First-principles data

CuPt-ordered GaAs0.5P0.5 was studied in DFT (PBEsol), where its computed smallest direct gap equals 0.954 eV. When GaAs0.5P0.5 (alloy, F-43m) is measured, the smallest direct gap is 2.04 eV (polycrystal, 1e+17 carriers per cm³, 300 K, electroreflectance).